crystal & symmetry & method & result \\
\hline
YCoP & P6$_{3}$/mmc & DFT-r2SCAN & number of electrons in occupied 4d states per Y atom 2.2; Y 4d-band center vs. E$_{F}$ (occupied states) -2.52 eV; number of electrons in occupied 3d states per Co atom 8.0; Co 3d-band center vs. E$_{F}$ (occupied states) -1.66 eV; number of electrons in occupied 3p states per P atom 3.8; P 3p-band center vs. E$_{F}$ (occupied states) -4.05 eV \\
La$_{3}$In$_{2}$Ga & P$\bar{3}$m1 & DFT-r2SCAN & number of electrons in occupied 5d states per La atom 2.2; La 5d-band center vs. E$_{F}$ (occupied states) -1.79 eV; number of electrons in occupied 4f states per La atom 0.1; La 4f-band center vs. E$_{F}$ (occupied states) -1.00 eV; number of electrons in occupied 5s states per In atom 1.2; In 5s-band center vs. E$_{F}$ (occupied states) -5.39 eV \\
HfMn$_{2}$Al$_{10}$ & Cmcm & DFT-r2SCAN & number of electrons in occupied 5d states per Hf atom 3.1; Hf 5d-band center vs. E$_{F}$ (occupied states) -2.39 eV; number of electrons in occupied 3d states per Mn atom 6.1; Mn 3d-band center vs. E$_{F}$ (occupied states) -2.09 eV; number of electrons in occupied 3p states per Al atom 2.2; Al 3p-band center vs. E$_{F}$ (occupied states) -4.18 eV \\
Rb$_{3}$Ga$_{2}$F$_{9}$ & P6$_{3}$/mmc & DFT-r2SCAN & number of electrons in occupied 2p states per F atom 5.7; centre of gravity of the occupied F 2p states with respect to the top of the valence band -1.06 eV \\
KCuMnSe$_{3}$ & P2$_{1}$/m & DFT-r2SCAN & number of electrons in occupied 4p states per Se atom 4.8; Se 4p-band center vs. E$_{F}$ (occupied states) -3.13 eV \\
LaSc2Cu2Ga2 & R-3m & DFT-r2SCAN & number of electrons in occupied 5d states per La atom 2.0; La 5d-band center vs. E$_{F}$ (occupied states) -2.04 eV; number of electrons in occupied 4f states per La atom 0.2; La 4f-band center vs. E$_{F}$ (occupied states) -1.28 eV; number of electrons in occupied 3d states per Sc atom 1.9; Sc 3d-band center vs. E$_{F}$ (occupied states) -1.65 eV \\
Au$_{5}$InGe & P4/mmm & DFT-r2SCAN & number of electrons in occupied 5d states per Au atom 9.7; Au 5d-band center vs. E$_{F}$ (occupied states) -4.77 eV; number of electrons in occupied 5s states per In atom 1.4; In 5s-band center vs. E$_{F}$ (occupied states) -6.21 eV; number of electrons in occupied 5p states per In atom 2.4; In 5p-band center vs. E$_{F}$ (occupied states) -4.09 eV \\
Li$_{4}$YPu$_{3}$S$_{8}$ & R$\bar{3}$m & DFT-r2SCAN & number of electrons in occupied 4d states per Y atom 1.7; number of electrons in occupied 6d states per Pu atom 2.1; number of electrons in occupied 5f states per Pu atom 5.3; centre of gravity of the occupied Pu 5f states with respect to the top of the valence band -0.72 eV; number of electrons in occupied 3p states per S atom 4.7; centre of gravity of the occupied S 3p states with respect to the top of the valence band -3.06 eV \\
LaYAg2Bi4 & P4mm & r²SCAN+rVV10 & number of electrons in occupied 4d states per Ag atom 9.8; Ag 4d-band center vs. E$_{F}$ (occupied states) -4.87 eV; number of electrons in occupied 6s states per Bi atom 1.7; Bi 6s-band center vs. E$_{F}$ (occupied states) -10.95 eV; number of electrons in occupied 6p states per Bi atom 3.5; Bi 6p-band center vs. E$_{F}$ (occupied states) -2.59 eV \\
Na$_{3}$Fe$_{2}$PdO$_{6}$ & C2/m & r²SCAN+U & number of electrons in occupied 3d states per Fe atom 5.7; centre of gravity of the occupied Fe 3d states with respect to the top of the valence band -6.36 eV; number of electrons in occupied 4d states per Pd atom 8.2; centre of gravity of the occupied Pd 4d states with respect to the top of the valence band -3.28 eV; number of electrons in occupied 2p states per O atom 5.2; centre of gravity of the occupied O 2p states with respect to the top of the valence band -3.33 eV \\
Tl$_{4}$CePu$_{3}$O$_{12}$ & C2/m & r²SCAN+U & number of electrons in occupied 6s states per Tl atom 1.8; centre of gravity of the occupied Tl 6s states with respect to the top of the valence band -2.72 eV; number of electrons in occupied 6p states per Tl atom 0.5; centre of gravity of the occupied Tl 6p states with respect to the top of the valence band -2.67 eV; number of electrons in occupied 5d states per Ce atom 1.4; centre of gravity of the occupied Ce 5d states with respect to the top of the valence band -3.56 eV \\
MgTi$_{2}$Co$_{2}$ & P4/mbm & DFT-r2SCAN & number of electrons in occupied 3d states per Ti atom 3.0; Ti 3d-band center vs. E$_{F}$ (occupied states) -1.95 eV; number of electrons in occupied 3d states per Co atom 7.9; Co 3d-band center vs. E$_{F}$ (occupied states) -1.93 eV \\
Sc$_{3}$HfAl$_{8}$ & R3m & DFT-r2SCAN & number of electrons in occupied 3d states per Sc atom 1.9; Sc 3d-band center vs. E$_{F}$ (occupied states) -1.47 eV; number of electrons in occupied 5d states per Hf atom 3.2; Hf 5d-band center vs. E$_{F}$ (occupied states) -1.76 eV; number of electrons in occupied 3p states per Al atom 2.4; Al 3p-band center vs. E$_{F}$ (occupied states) -3.54 eV \\
La$_{10}$Sn$_{3}$Te$_{3}$ & P$\bar{6}$2m & DFT-r2SCAN & number of electrons in occupied 5p states per Sn atom 3.0; Sn 5p-band center vs. E$_{F}$ (occupied states) -1.57 eV; number of electrons in occupied 5s states per Te atom 1.6; Te 5s-band center vs. E$_{F}$ (occupied states) -12.07 eV; number of electrons in occupied 5p states per Te atom 4.3; Te 5p-band center vs. E$_{F}$ (occupied states) -3.95 eV \\
NpFe$_{2}$Si$_{2}$ & I4/mmm & DFT-r2SCAN & number of electrons in occupied 3p states per Si atom 3.0; Si 3p-band center vs. E$_{F}$ (occupied states) -3.30 eV \\
Ir$_{2}$ZnSi & Cmcm & DFT-r2SCAN & number of electrons in occupied 5d states per Ir atom 8.2; Ir 5d-band center vs. E$_{F}$ (occupied states) -3.47 eV; number of electrons in occupied 3d states per Zn atom 10; Zn 3d-band center vs. E$_{F}$ (occupied states) -7.56 eV; number of electrons in occupied 3p states per Si atom 2.8; Si 3p-band center vs. E$_{F}$ (occupied states) -5.62 eV \\
In$_{2}$Nb$_{6}$VCl$_{18}$ & R$\bar{3}$ & r²SCAN+U & number of electrons in occupied 5s states per In atom 2.0; centre of gravity of the occupied In 5s states with respect to the top of the valence band -3.66 eV; number of electrons in occupied 5p states per In atom 0.6; number of electrons in occupied 4d states per Nb atom 3.7; centre of gravity of the occupied Nb 4d states with respect to the top of the valence band -3.27 eV; number of electrons in occupied 3d states per V atom 3.5 \\
RbLiCoCl$_{4}$ & P2$_{1}$/m & r²SCAN+U+rVV10 & number of electrons in occupied 4p states per Rb atom 6.0; centre of gravity of the occupied Rb 4p states with respect to the top of the valence band -9.11 eV; number of electrons in occupied 3d states per Co atom 7.2; centre of gravity of the occupied Co 3d states with respect to the top of the valence band -2.87 eV; number of electrons in occupied 3p states per Cl atom 5.7; centre of gravity of the occupied Cl 3p states with respect to the top of the valence band -1.80 eV \\
Sr$_{4}$RhPt & C2/c & DFT-r2SCAN & number of electrons in occupied 4d states per Rh atom 9.0; Rh 4d-band center vs. E$_{F}$ (occupied states) -1.60 eV; number of electrons in occupied 5d states per Pt atom 9.6; Pt 5d-band center vs. E$_{F}$ (occupied states) -2.74 eV \\
LuP3O9 & Cc, monoclinic & DFT-r2SCAN & number of electrons in occupied 2p states per O atom 5.0; centre of gravity of the occupied O 2p states with respect to the top of the valence band -2.81 eV \\
LaIr$_{2}$GaGe & P4/nmm & DFT-r2SCAN & number of electrons in occupied 4s states per Ga atom 1.1; Ga 4s-band center vs. E$_{F}$ (occupied states) -6.95 eV; number of electrons in occupied 4p states per Ga atom 2.0; Ga 4p-band center vs. E$_{F}$ (occupied states) -3.71 eV; number of electrons in occupied 4s states per Ge atom 1.3; Ge 4s-band center vs. E$_{F}$ (occupied states) -9.69 eV \\
FeNi4Pt & Cmmm & DFT-r2SCAN & number of electrons in occupied 3d states per Fe atom 6.5; Fe 3d-band center vs. E$_{F}$ (occupied states) -3.81 eV; number of electrons in occupied 3d states per Ni atom 8.8; Ni 3d-band center vs. E$_{F}$ (occupied states) -2.28 eV; number of electrons in occupied 5d states per Pt atom 9.0; Pt 5d-band center vs. E$_{F}$ (occupied states) -4.28 eV \\
Ba$_{2}$MgIn$_{2}$ & C2/m & DFT-r2SCAN & number of electrons in occupied 5p states per Ba atom 6.0; Ba 5p-band center vs. E$_{F}$ (occupied states) -14.12 eV; number of electrons in occupied 5s states per In atom 1.5; In 5s-band center vs. E$_{F}$ (occupied states) -5.23 eV; number of electrons in occupied 5p states per In atom 3.1; In 5p-band center vs. E$_{F}$ (occupied states) -1.27 eV \\
KMnGa2(PO4)3·2H2O & C2/c & r²SCAN+U & number of electrons in occupied 3p states per K atom 6.0; centre of gravity of the occupied K 3p states with respect to the top of the valence band -12.49 eV; number of electrons in occupied 3d states per Mn atom 5.2; centre of gravity of the occupied Mn 3d states with respect to the top of the valence band -1.80 eV; number of electrons in occupied 4s states per Ga atom 0.5; centre of gravity of the occupied Ga 4s states with respect to the top of the valence band -8.71 eV \\
AgCoMnCl$_{6}$ & P$\bar{3}$1c & r²SCAN+U & number of electrons in occupied 4d states per Ag atom 9.7; Ag 4d-band center vs. E$_{F}$ (occupied states) -2.56 eV; number of electrons in occupied 3d states per Co atom 7.2; Co 3d-band center vs. E$_{F}$ (occupied states) -3.57 eV; number of electrons in occupied 3d states per Mn atom 5.1; Mn 3d-band center vs. E$_{F}$ (occupied states) -3.56 eV \\
Ir$_{8}$In & I4/mmm & DFT-r2SCAN & number of electrons in occupied 5d states per Ir atom 7.9; Ir 5d-band center vs. E$_{F}$ (occupied states) -3.74 eV; number of electrons in occupied 5s states per In atom 1.1; In 5s-band center vs. E$_{F}$ (occupied states) -7.64 eV; number of electrons in occupied 5p states per In atom 2.4; In 5p-band center vs. E$_{F}$ (occupied states) -4.85 eV \\
HfZrTiNi$_{4}$As$_{4}$ & Pm & DFT-r2SCAN & number of electrons in occupied 5d states per Hf atom 3.2; Hf 5d-band center vs. E$_{F}$ (occupied states) -3.33 eV; number of electrons in occupied 4d states per Zr atom 3.2; Zr 4d-band center vs. E$_{F}$ (occupied states) -3.08 eV; number of electrons in occupied 3d states per Ti atom 2.9; Ti 3d-band center vs. E$_{F}$ (occupied states) -2.35 eV \\
Ac2MnInO6 & C2/m & r²SCAN+U & number of electrons in occupied 3d states per Mn atom 4.9; centre of gravity of the occupied Mn 3d states with respect to the top of the valence band -4.06 eV; number of electrons in occupied 5s states per In atom 0.5; centre of gravity of the occupied In 5s states with respect to the top of the valence band -6.47 eV; number of electrons in occupied 5p states per In atom 0.6; centre of gravity of the occupied In 5p states with respect to the top of the valence band -4.59 eV \\
YGaI & P$\bar{3}$m1 & r²SCAN+rVV10 & number of electrons in occupied 4d states per Y atom 2.0; number of electrons in occupied 4s states per Ga atom 1.0; Ga 4s-band center vs. E$_{F}$ (occupied states) -7.07 eV; number of electrons in occupied 4p states per Ga atom 2.4; Ga 4p-band center vs. E$_{F}$ (occupied states) -2.90 eV; number of electrons in occupied 5p states per I atom 5.2 \\
Rh2CoGa & P4/mmm & DFT-r2SCAN & number of electrons in occupied 4p states per Ga atom 2.2; Ga 4p-band center vs. E$_{F}$ (occupied states) -4.39 eV \\
Y$_{2}$AgGa & Amm2 & DFT-r2SCAN & number of electrons in occupied 4d states per Y atom 2.0; Y 4d-band center vs. E$_{F}$ (occupied states) -1.74 eV; number of electrons in occupied 4d states per Ag atom 9.7; Ag 4d-band center vs. E$_{F}$ (occupied states) -5.34 eV; number of electrons in occupied 4s states per Ga atom 1.2; Ga 4s-band center vs. E$_{F}$ (occupied states) -6.25 eV \\
Ba$_{2}$PdAu$_{3}$Ge$_{4}$ & P$\bar{4}$m2 & DFT-r2SCAN & number of electrons in occupied 4s states per Ge atom 1.7; Ge 4s-band center vs. E$_{F}$ (occupied states) -8.37 eV; number of electrons in occupied 4p states per Ge atom 3.1; Ge 4p-band center vs. E$_{F}$ (occupied states) -2.98 eV \\